DFT results

Crystal  Space group  System  Functional  Bader charge of the Sn atom (defect charge 0) [e]  Bader charge of the Sn atom (defect charge -1) [e]
cubic Al3InP4  P-43m, #215  Sn dopant on a P site, alloy with an ordered atomic arrangement  r2SCAN  -1.48  -1.67